DFT results

At the r2SCAN+U level, tetragonal BiCrGeO₆ (space group P4₂nm) (300 K) shows a lattice thermal conductivity of 16 W/(m K), an isotopically pure lattice thermal conductivity of 16 W/(m K), a lattice thermal conductivity in 100 nm grains of 8.4 W/(m K), a lattice thermal diffusivity of 5.8 mm²/s, an isochoric heat capacity of 2.79 MJ/(m³ K) and a heat capacity weighted anharmonic linewidth percent of frequency of 1.0.